Computed values

otherwise unpassivated Si(001)-(2×1), reaction SiHCl2* → SiHCl* + Cl* (decomposition of an adsorbed fragment; the group's Cl moves to a surface Si atom that is bonded to its site, and its Si atom bonds to a surface Si atom that is bonded to its site) at neighbouring atoms of two dimers in one row (Si-SiHCl2 and Si-H), 2.36 nm² simulation cell by r²SCAN+rVV10 (remark: the reference surface isn't in its lowest form; the reference surface relaxed to a lower form) -> length of the newly formed Cl-Si bond in the product 2.09 Å, r(Si-Si), bond formed, in the product geometry 2.35 Å
4H-SiC [No. 186], complex formed by substitutional P on the Si site and substitutional vanadium on the Si site, 4H polytype, charge 0, spin 1, on the quasi-cubic site of Si and the quasi-cubic site of Si, about C1 symmetry, nucleus: V with 4 C at 2.01 to 2.06 Å, part of the defect and with the most spin by HSE (remark: transition-metal guests' couplings missed their lab check; the orbital term is left out, and may be large) -> isotropic ⁵¹V hyperfine coupling constant -69.9 MHz, b(⁵¹V) (A∥ = a + 2b) 7.72 MHz
SiH3SiHSiH3 adsorbed on Co/Si-terminated CoSi(100) precovered with 1.9 (Cp) per nm², 1.56 nm² cell by optB88-vdW//rev-vdW-DF2 (remark: the same calculation in rev-vdW-DF2 missed its lab check on clean surfaces) -> formation energy ΔEf with respect to gaseous SiH₄ and H₂ -2.80 eV
the reaction AlCl2* → AlCl* + Cl* on Al-terminated NiAl(100) by r²SCAN+rVV10//rev-vdW-DF2 (remark: this method puts whole depositions too far uphill) -> ΔE_rxn (species adsorbed separately) -0.63 eV
F-43m GaSb containing 2.7×10²⁰ cm⁻³ of Se_Sb defects (1.56% of Sb sites), periodically repeated neutral impurity, at the pure host's r2SCAN+rVV10 lattice constants, SOC not included by r²SCAN (remark: not checked against measurements) -> change in energy on doping of the lowest level arising from the conduction band edge splitting -0.240 eV, spectral weight of the lowest sublevel of the split CBM 50 %, energy shift on doping of the second-lowest component of the split conduction band minimum 0.084 eV, spectral weight of the second-lowest level formed by splitting of the conduction band edge Ec 43 %
reaction ScCp3* → ScCp2* + (Cp)* on Al/Sc-terminated Al3Sc(111) precovered with 3.4 C2H5 per nm², periodic surface cell of 2.03 square nanometres by RPBE//rev-vdW-DF2 (remark: the layer rearranges into a higher form than its reference, and a lower one may exist; any barrier to entering the layer is left out; only an estimate, as no saddle converged) -> apparent activation energy relative to the gas-phase reactant 1.10 eV
am-Ga₂O₃, O atom (bonded to 3 Ga; 3.12 Å from the defect) at an O vacancy holding one H (charge +1; as H on metal; the missing O was bonded to 3 Ga; nearest metals Ga at 1.7 Å, Ga at 1.9 Å, Ga at 2.8 Å, Ga at 2.9 Å and Ga at 3.2 Å) by LAK on r²SCAN geometries (remark: such values missed their lab check; a learned potential made the glass) -> ¹⁷O quadrupolar coupling constant C_Q 5.10 MHz
Ga vacancy near the Al₂O₃/In₀.₅Ga₀.₅As(110) interface, site 5.0 Å inside In₀.₅Ga₀.₅As from interface 1, where the upper (110) face of In₀.₅Ga₀.₅As meets Al₂O₃, with 4 As nearest neighbours by TASK (remark: one site in one model; the defect moves or rebonds away from this site; not converged with the cell's size; the same calculation in HSE06 missed its lab check) -> effective correlation energy U (negative for negative-U behavior), charge state 0 -0.19 eV, effective correlation energy U (negative for negative-U behavior), charge state -1 -0.31 eV
β-Si₃N₄(0001) with 6.0 NH₂/nm² and 6.0 NH/nm², band of the N-H stretch of weakly hydrogen-bonded NH bonded to two Si (2 modes per cell) at the reacting site before the step N-H* + B2H6 → N-B2H5* + H2, slab model with a cell area of 1.5 nm² by r²SCAN+rVV10 (remark: such values missed their lab check in r2SCAN+rVV10) -> intensity-weighted average harmonic wavenumber 3394 cm-1, harmonic frequency with H replaced by D 2479 cm-1
gas-phase protolysis Nb((CH3)3CN)(N(CH3)2)3 + N2H4 → Nb((CH3)3CN)(N(CH3)2)2(NH2NH) + HN(CH3)2 by ωB97M-V//ωB97X-D3(BJ) -> quantum tunnelling correction factor at 100 °C from the Eckart model for the highest transition state 2, quantum tunnelling correction factor at 200 °C from the Eckart model for the highest transition state 1.6, quantum tunnelling correction factor at 300 °C from the Eckart model for the highest transition state 1.4, quantum tunnelling correction factor at 400 °C from the Eckart model for the highest transition state 1.3
gas-phase ligand-exchange reaction TaHCl₄ + SiH₄ → TaH₂Cl₃ + SiH₃Cl by ωB97X-D3(BJ) -> d(Ta-Cl) for the reacting bond of reactant 1 2.27 Å, Ta–Cl Mayer bond order in the first reactant (reacting bond) 1.20, Hirshfeld charge q_Ta in reactant 1 0.58 e, Si–H interatomic distance for the bond undergoing reaction in the second reactant 1.48 Å, Mayer's bond order for the reacting silicon-hydrogen bond in the second-listed reactant 0.96, Hirshfeld charge at the Si center of the second reactant 0.29 e
bulk MgF2 [P42/mnm], etch reaction MgF2(s) + Hacnac(g) → MgF(acnac)(g) + HF(g) (acnac = 4-iminopent-2-en-2-olate) by ωB97M-V//r²SCAN+rVV10 (remark: only r2SCAN+rVV10 has a lab check's verdict) -> overall reaction energy, normalised to the number of atoms removed 3.54 eV